BLYP gives Ba2MoWO6 [Fm-3m] (remark: doubtful: it includes the strain energy of another functional's geometry) a formation energy of -2.61 eV/atom.
DFT (PBEsol) predicts that CaLiH₃ [Pm-3m, cubic] has a formation energy of -0.54 eV/atom.